First-principles data

Task: estimate the r²SCAN on HSE06 geometries result for Ti on Zr's site next to a vacancy of O in monoclinic ZrO2 (P21/c) (charge -1, spin 1/2, on the O site with 3 Zr at a mean 2.09 Å, about C1 symmetry, nucleus: Zr with 6 O at 2.04 to 2.29 Å, 3.85 Å from the atom with the most spin) (remark: hardly checked against measurements for such a metal; the isotropic part is numerically unsure by about 3 MHz; the isotropic part lacks core polarization; in a test radical the isotropic part was over 25% off the all-electron value).
Answer: a_iso(⁹¹Zr) 40.4 MHz